The Hf-Mg pair (Hf_Al–Mg_Al) in sapphire (Al2O3) (charge -1, spin 1/2, about C3 symmetry, nucleus: Al with 6 O at 1.85 to 1.98 Å, 5.07 Å from the atom with the most spin, mean of 3 alike) was studied in DD-PBE0 on HSE06 geometries, where its ²⁷Al quadrupolar coupling constant equals 2.47 MHz and its integrated spin magnetization in the atom's Voronoi volume equals 0.001 electrons.
Within HSE06, an As vacancy near the HfO2/Ga-terminated GaAs(001) interface (1.8 Å into the GaAs from interface 1, the upper cation-terminated (001) face of GaAs against HfO2, at a site bonded to 4 Ga, Fermi level at the VBM of GaAs, against grey As) (remark: one site in one model; not checked against measurements) is found to have a formation energy of the +3 charge state of 1.96 eV, a formation energy of the +2 charge state of 2.32 eV, a formation energy of the +1 charge state of 2.06 eV, a formation energy of the 0 charge state of 2.93 eV and a formation energy of the -1 charge state of 3.83 eV.
La-site Sb (Sb_La) in hexagonal La2O3 (spin-polarized, total moment 1 μB at charge state -1 and 0 μB at charge state -2, not the lowest-energy structure but a metastable one at charge state -1) was studied in HISS (remark: one charge is never the lowest (negative U); this method missed its lab check), where its transition level ε(−/2−) measured from the VBM equals 3.77 eV and its transition level ε(−/2−) measured down from the CBM equals 2.12 eV.
Within r2SCAN+rVV10, SiH3(NMe2) adsorbed on Ge(110), with one H on each top Ge atom (associative (non-dissociative) adsorption at 0.74 nm⁻²) (remark: not checked against measurements) is found to have an adsorption energy, negative when adsorption is favourable of -0.35 eV.
a wurtzite Al0.67Sc0.33N(0001) capacitor with short-circuited Pt(111) electrodes (8 cation planes thick, ordered alloy with zigzag chains of the rarer cation, fcc Pt strained to fit the film, abrupt single-domain model, polarized from bottom to top, with one added N atom in the layer of cation plane 5 from the bottom, one per 55 Å², neutral cell, planes counted from the interface that the polarization points away from) was studied in r2SCAN+rVV10 (remark: not checked against measurements), where its mean cation Bader charge q_Bader in cation plane 1 equals 2.23 e, its mean cation Bader charge q_Bader in cation plane 2 equals 2.23 e, its mean cation Bader charge q_Bader in cation plane 3 equals 2.23 e, its mean cation Bader charge q_Bader in cation plane 4 equals 2.23 e, its mean cation Bader charge q_Bader in cation plane 5 equals 2.23 e and its mean cation Bader charge q_Bader in cation plane 6 equals 2.23 e.
An In atom (bonded to 5 O; 2.73 Å from the defect) at an O vacancy holding two H (charge +2; as one H on metal and a hydroxyl; the missing O was bonded to 2 In and 2 Zn; nearest metals In at 1.9 Å, Zn at 2.1 Å, Zn at 2.2 Å, In at 2.6 Å and Zn at 3.7 Å) in amorphous In-Ga-Zn oxide (In:Ga:Zn = 5:1:3) was studied in r2SCAN (remark: such values missed their lab check, which had only other elements; a learned potential made the glass), where its ¹¹⁵In NMR quadrupolar coupling parameter C_Q equals -182 MHz and its asymmetry parameter of the nuclear quadrupole interaction equals 0.26.
Within r2SCAN+rVV10, the band of the O-H stretch of hydrogen-bonded OH bonded to Ga and In (one mode per cell) at the reacting site before the step O-H* + AlMe3 → O-AlMe2* + CH4 on a-InGaZnO4 surface at a coverage of 6.9 OH/nm² (in-plane cell area of 1.2 nm²) (remark: such values missed their lab check in r2SCAN+rVV10; one small patch, and a learned potential made the glass; rough for a hydrogen-bonded group) is found to have an anharmonic vibrational frequency in the Morse approximation of 3111 cm-1.
Within rev-vdW-DF2, Ni(cyclo[CCHCHCHCH]) at the Al-terminated Ni2Al3(10-11) surface is found to have a d_min(Ni–Al), adsorbate Ni to surface Al of 2.32 Å, a d_min(C–Al), adsorbate C to surface Al of 1.99 Å, a longest intra-adsorbate Ni-C bond length of 2.17 Å and a d_max(C-C) within the adsorbate of 1.45 Å.
a single Mo adatom on bare C54-TiSi2(001) was studied in r2SCAN+rVV10 (remark: probably depends on the cell's size; the program warned about an electronic state; the thin slab distorts; the surface is metastable, as it has a lower form), where its distance to the closest Si atom at the transition state for the easiest surface hop equals 2.30 Å, its hTS of the easiest hop (zero at the clean surface's outermost atom) equals 1.62 Å, its Bader charge in the transition state (TS) of the easiest hop equals -0.26 e and its magnitude of the adatom's Hirshfeld spin moment at the transition state of the lowest-barrier hop equals 0.69 Bohr magnetons.
Within PBE0-D3(BJ)/SMD//B3LYP-D4 with no outer waters, the formation of [Au(C10H13N2O8)(OH)]⁻ and 3 H2O from aqueous [Au(H2O)4]³⁺ and C10H12N2O8⁴⁻ (ligand, in any protonation state: ethylenediaminetetraacetate) (remark: the same calculation in ωB97M-V/SMD missed its lab check; the method's mean absolute error on like measurements is 10.0 log units) is found to have a decadic logarithm of the complexation constant at 25 °C of 85.0.
A Zn atom (bonded to 4 O at 1.88 to 2.14 Å) in amorphous Ga-Zn oxide (Ga:Zn = 1:2) (defect-free, quenched sample 6) was studied in r2SCAN with semicore states (remark: such values missed their lab check; a learned potential made the glass), where its electric quadrupole interaction constant C_Q(⁶⁷Zn) equals 27.6 MHz.
An O atom (bonded to 1 Ga and 2 Zn; 2.95 Å from the defect) at an O vacancy holding one H (charge +1; as H on metal; the missing O was bonded to 2 Ga and 2 Zn; nearest metals Ga at 1.8 Å, Ga at 1.9 Å, Zn at 2.5 Å, Zn at 2.7 Å and Zn at 3.3 Å) in In-Ga-Zn oxide (amorphous, 1:1:4 metal atomic ratio) was studied in HSE06 on r2SCAN geometries (remark: such values missed their lab check; a learned potential made the glass; includes a lasting rearrangement of the glass; the sign means little, as η is near 1), where its oxygen-17 quadrupolar coupling C_Q equals -4.11 MHz.
The recoil ejection of SiHF from the surface of Si(110), with one H on each top Si atom, then modified (added HF: 0.8 per nm²) (kick along the outward normal to the group SiHF as a whole, which has 2 Si-Si bonds to the surface and whose Si lies 1.45 Å below the highest atom, 1.25 nm² cell at 0 K, one trajectory after a recoil of 6.557 eV) was studied in r2SCAN molecular dynamics, where its local moment μ(SiHF) (within atomic spheres, t = 10.3 fs) equals 0.00 Bohr magnetons, its local moment μ(SiHF) (within atomic spheres, t = 22.3 fs) equals 0.00 Bohr magnetons, its local moment μ(SiHF) (within atomic spheres, t = 35.8 fs) equals 0.00 Bohr magnetons, its local moment μ(SiHF) (within atomic spheres, t = 55.3 fs) equals 0.01 Bohr magnetons and its local moment μ(SiHF) (within atomic spheres, t = 86.8 fs) equals 0.01 Bohr magnetons.
The Ca-vacancy pair (Ca_Hf–V_O) in monoclinic HfO2 (lowest-energy configuration for each charge state) was studied in r2SCAN (remark: not checked against measurements), where its defect relaxation volume in charge state -1 at EF = E_VBM equals 6.4 Å^3 and its relaxation volume for q = -1, EF at the CBM equals 5.6 Å^3.
Within r2SCAN on r2SCAN+rVV10 geometries, a Si atom (bonded to H and 3 C) of intact adsorbed SiHMe3 on clean, dimerized Si0.5Ge0.5(100) with p(2x2) dimer buckling (adsorbed at an areal density of 0.82/nm²) (remark: one random arrangement of the alloy) is found to have a Q_Bader of Si (ground state) of 2.72 e.
Within optB86b-vdW on r2SCAN geometries, Zr diffusing by the vacancy mechanism in hexagonal WC in P-6m2, hexagonal (substitutional on the W site, paired with a W vacancy, chemical potentials limited by the elemental phases or spontaneous vacancy formation, competing compounds neglected) (remark: the same calculation in r2SCAN missed its lab check; may not be converged with the cell's size; diffusion in real samples may be far faster) is found to have a W-rich activation energy for diffusion via equilibrium vacancies of 9.82 eV and a C-rich activation energy for diffusion via equilibrium vacancies of 9.33 eV.
Within r2SCAN + one-dimensional multiphonon theory with HSE06 coupling, an As monovacancy (V_As) in B3 AlAs (total spin moment of 0 μB in the +3 charge state and 1 μB in the +2 charge state) (remark: one charge is never the lowest (negative U); other routes probably dominate; such values missed their lab check badly, and real capture can be far faster) is found to have a hole trapping cross-section at room temperature, direct multiphonon mechanism, trap charge +2 before capture of 2.8e-23 cm².
inward transport of atomic oxygen at the NbSi2 (10-12) facet terminated by silicon (weakest-bound of 5 O adatoms per supercell (4.9 atoms/nm²), from its preferred subsurface site in the top 2.15 Å to its preferred site 2.15 to 4.3 Å below the surface, others still adsorbed) was studied in rev-vdW-DF2 (remark: not checked against measurements; not the effective barrier, as the route passes a lower minimum that would trap the atom), where its ETS − EIS without zero-point energy equals 2.27 eV.
The Hf-Mg pair (Hf_Si–Mg_Si) in β-Si3N4 (-1 charge state, S = 1/2, symmetry close to Cs) was studied in r2SCAN on HSE06 geometries, where its summed spin population Σρ(Hf) equals -0.01 electrons, its summed spin population Σρ(Mg) equals 0.00 electrons, its summed spin population Σρ(N) equals 1.00 electrons and its summed spin population Σρ(Si) equals 0.01 electrons.
Within r2SCAN-D4/SMD//B3LYP-D4, the aqueous reaction in which H2O2 combined with HCl oxidizes the silicon–silicon bond of Si(SiH3)3-SiH3 (a molecular model of silicon) (3 extra explicit H2O, preassociated etchant at 1 mol/L, concerted oxidation) (remark: this method missed its lab check; another saddle is lower in this method) is found to have a Gibbs free energy barrier at 25 °C (largest rise from the reactants or any preceding minimum) of 96.2 kJ mol⁻¹ and a log10(k_Eyring/s⁻¹) per bond at 25 °C with 1 mol/L pre-associated etchant of -4.1.
Within HSE06 on r2SCAN geometries, an O atom (bonded to 1 In, 1 Ga and 1 Zn; 3.41 Å from the defect) at an O vacancy (charge 0; the missing O was bonded to 2 In and 1 Ga; nearest metals Ga at 1.6 Å, In at 1.8 Å, In at 2.5 Å, In at 3.3 Å and In at 3.5 Å) in In-Ga-Zn oxide (amorphous, 4:1:1 metal atomic ratio) (remark: such values missed their lab check; a learned potential made the glass) is found to have an oxygen-17 quadrupolar coupling C_Q of 5.18 MHz.
Within ωB97M-V/SMD//B3LYP-D4, the cleavage of the Sc–O bond by aqueous F⁻ in the Sc(OH)F(H2O)-OSc(OH)2(H2O) cluster model of Sc2O3 (3 extra explicit H2O, [etchant] = 1 M, incoming ligand coordinates to the metal first) (remark: this method missed its lab check; the metal has fewer neighbors than in many solids, so may react far more easily than its film; the metal may hold too few waters; ωB97M-V's barriers on metals are below measured ones; forms with a further bridge, which can be much lower, were left out) is found to have a Gibbs free energy barrier at 25 °C (largest rise from the reactants or any preceding minimum) of 41.4 kJ mol⁻¹ and a per-bond log10 TST rate (rate in s⁻¹) for 1 M etchant at T = 25 °C of 5.5.
Within r2SCAN on r2SCAN+rVV10 geometries, a free-standing ZrO2 slab (parent phase: tetragonal P42/nmc, orientation: (112), cation layers: 8) (indices for (a, b, c) = (3.6, 3.6, 5.2) Å, 3 NH3(ads) per 37 Å² on each side) (remark: not checked against measurements; the bare film is only metastable; it may have no barrier to the lower form; only metastable) is found to have a ΔE per adsorbed NH3 with respect to the clean film (negative when adsorption is favored) of -0.982 eV.
Within LAK ΔSCF on r2SCAN geometries, a Zn atom (neighbours O at 1.97, 1.99 and 2.03 Å; H at 1.54 Å; nearest metal Zn at 2.97 Å; 1.54 Å from the defect) at an O vacancy with one H 2.6 Å away (charge -1; as H on metal; the missing O was bonded to 2 In and 2 Zn; the metals nearest to the vacant site are In at 1.6 Å, In at 1.9 Å, Zn at 2.6 Å, Zn at 2.7 Å and Zn at 2.9 Å) in In-Ga-Zn oxide (amorphous, 5:1:6 metal atomic ratio) (remark: not checked against measurements; a learned potential made the glass; it may ionize in a larger cell; metals trap two of the electrons, and in HSE06 such forms are almost never as stable as charge +1; without the cell's charged background, about 0.2 eV higher per unit of positive charge) is found to have a Zn 2p BE shift vs. mean Zn BE of the defect-free film of 0.12 eV.
CH3CH2OH adsorbed on Ru(0001) precovered with 1.3 dmbd per nm² (1.59 nm² cell, dmbd: 2,3-dimethylbutadiene) was studied in optB88-vdW//rev-vdW-DF2 (remark: the same calculation in rev-vdW-DF2 missed its lab check on clean surfaces; the clean surface's cell may differ in width), where its change in adsorption energy relative to the clean surface (positive = weaker binding) equals 0.07 eV.
Within transition-state theory on rev-vdW-DF2//r2SCAN+rVV10, the reaction O-GaMe2* + MeNH2 → O-GaMe(NHMe)* + CH4 (co-reactant's ligand exchange; following O-H* + GaMe3 → O-GaMe2* + CH4; the grafted Ga is bonded to one O and one OH of the surface) on α-cristobalite SiO2(101) slab with 4.9 single Si–OH groups per square nanometer of surface (in-plane supercell area of 1.63 nm²) (remark: r2SCAN+rVV10 missed its lab check on barriers) is found to have a log10(k/s⁻¹) from the adsorbed state at 100 °C of -3.5, a log10(k/s⁻¹) from the adsorbed state at 200 °C of -0.2, a log10(k/s⁻¹) from the adsorbed state at 300 °C of 1.9 and a log10(k/s⁻¹) from the adsorbed state at 400 °C of 3.4.
Within ωB97M-V/SMD//B3LYP-D4, the first transition state for Si-O bond cleavage by H3PO4 with H3O⁺ in the SiO2 cluster model Si(OSiH3)3-OSiH3 in water (3 further explicit waters, etchant at 1 mol/L, its parts already together, associative path; at this point: Si-O forms and 2 H transfers) is found to have a Wiberg index of the scissile Si–O bond to the leaving group of 0.46, an IAO atomic charge at the Si centre of 1.87 e, a leaving O atom charge (IAO) of -0.89 e and a Si-O Wiberg bond order (forming bond) of 0.41.
The W-vacancy pair (W_Hf–V_Zr) in ordered Hf0.5Zr0.5O2 in Pc, monoclinic (polar orthorhombic phase, Hf and Zr in alternate (001) planes, charge -1, spin 1/2, about C1 symmetry, nucleus: Hf with 7 O at 2.01 to 2.29 Å, 4.18 Å from the atom with the most spin) was studied in DD-PBE0 on HSE06 geometries (remark: this charge is never the stable one), where its integrated spin magnetization in the atom's Voronoi volume equals 0.007 electrons.
crystalline InGaZnO4 (R3m) at a substitutional Te doping level of 1.4×10²¹/cm³ (Ga-site fraction 11.1%) (Ga and Zn ordered into separate layers, periodic C1h impurity centers in the neutral charge state, lattice vectors from r2SCAN before doping, SOC off) was studied in LAK on r2SCAN geometries (remark: not checked against measurements; another form is close in energy, and other methods may prefer it), where its mean energy of the majority-spin Te p level in the conduction band (above the valence band edge) equals 4.62 eV, its bottom of the majority-spin Te p level in the conduction band (above the valence band edge) equals 4.38 eV, its top of the majority-spin Te p level in the conduction band (above the valence band edge) equals 4.93 eV, its filling of the majority-spin Te p level in the conduction band equals 0.0 % and its share on Te of the majority-spin Te p level in the conduction band equals 36 %.
Bi migration by the vacancy mechanism in Mo2C in Pbcn (on Mo's site, paired with a vacancy of Mo, axes a < c < b) was studied in optB86b-vdW on r2SCAN geometries (remark: not checked against measurements; the host rearranges differently round the pair and the lone vacancy), where its solute–vacancy binding enthalpy at 0 K (positive when the pair is bound) equals 2.77 eV.
An O atom (neighbours Ga at 1.84 Å (which has 4 O), Zn at 1.87 Å (3 O), Zn at 1.91 Å (4 O); 3.33 Å from the defect) at an O vacancy (charge 0; the missing O was bonded to 2 In and 1 Zn; nearest metals In at 1.9 Å, Zn at 2.3 Å, Zn at 2.6 Å, In at 2.7 Å and Zn at 3.2 Å) in amorphous In-Ga-Zn oxide (In:Ga:Zn = 2:1:2) was studied in LAK on r2SCAN geometries (remark: such values missed their lab check; a learned potential made the glass; it may ionize in a larger cell), where its oxygen-17 quadrupolar coupling C_Q equals 4.22 MHz and its asymmetry parameter of the nuclear quadrupole interaction equals 0.52.
the elementary step Ni(CH2CHCH2)2* + * → Ni(CH2CHCH2)(CH2CHCH)* + H* on NiAl(100) with Al termination was studied in rev-vdW-DF2 (remark: this method puts whole depositions too far uphill), where its reaction energy E_rxn, non-interacting separate adsorbates equals -0.74 eV.